Formula, Symmetry, Method, Net magnetic moment [μB/atom]
orthorhombic MnFeRuO6, "Pmn2_1, No. 31", r2SCAN+U, 0.00